HSE06 gives Cd on the Zr site (Cd_{Zr}) in monoclinic ZrO2 (remark: this charge state isn't settled) a distance from the Cd atom to its nearest neighbour, O (charge +2) of 2.13 Å, a displacement of the Cd atom from the lattice site (charge +2) of 0.26 Å, a distance from the Cd atom to its nearest neighbour, O (charge +1) of 2.21 Å, a displacement of the Cd atom from the lattice site (charge +1) of 0.32 Å, a distance from the Cd atom to its nearest neighbour, O (charge 0) of 2.17 Å and a displacement of the Cd atom from the lattice site (charge 0) of 0.21 Å.
r2SCAN predicts that Cd on the Hf site (Cd_{Hf}) in monoclinic HfO2 has a distance from the Cd atom to its nearest neighbour, O (charge 0) of 2.17 Å, a displacement of the Cd atom from the lattice site (charge 0) of 0.20 Å, a distance from the Cd atom to its nearest neighbour, O (charge -1) of 2.16 Å and a displacement of the Cd atom from the lattice site (charge -1) of 0.08 Å.
DD-RSH-CAM gives Cd on the Si site (Cd_{Si}) in sinoite (Si2ON2) a distance from the Cd atom to its nearest neighbour, O (charge +4) of 2.19 Å, a displacement of the Cd atom from the lattice site (charge +4) of 2.85 Å, a distance from the Cd atom to its nearest neighbour, O (charge +2) of 2.07 Å, a displacement of the Cd atom from the lattice site (charge +2) of 2.11 Å, a distance from the Cd atom to its nearest neighbour, O (charge 0) of 1.96 Å and a displacement of the Cd atom from the lattice site (charge 0) of 0.45 Å.